Computed values

Compound	Symmetry	System	Method	Remark	⁷⁵As isotropic hfcc [MHz]	⁷⁵As anisotropic hyperfine constant b (A∥ = a + 2b) [MHz]
zinc blende gallium(III) arsenide	F4̄3m	Be–vacancy defect pair (BeGa–VAs), charge -1, spin 1/2, about Cs symmetry, nucleus: As with 4 Ga at 2.44 to 2.52 Å, 5.95 Å from the atom with the most spin, mean of 2 alike	DD-PBE0 on HSE06 geometries	this charge is never the stable one; the isotropic part lacks core polarization	118	6.89
rutile GeO2	P42/mnm	As on Ge's site next to F on O's site, charge +1, spin 1/2, about Cs symmetry, nucleus: As with 5 O at 1.78 to 1.94 Å, part of the defect and with the most spin	PBEsol on HSE06 geometries	this charge is never the stable one; the isotropic part lacks core polarization; in a test radical the isotropic part was over 25% off the all-electron value	5939	41.1